1. amorphous InGaZnO4 (a-InGaZnO4), 24 Ga atoms, quenched structure 2, no defects: HSE06 on r2SCAN geometries (remark: such values missed their lab check; a learned potential made the glass) mean size of the quadrupole coupling C_Q of ⁷¹Ga (over all) 18.6 MHz, mean size of the quadrupole coupling C_Q of ⁷¹Ga (over the 17 bonded to 4 O) 18.8 MHz, mean size of the quadrupole coupling C_Q of ⁷¹Ga (over the 7 bonded to 5 O) 18.1 MHz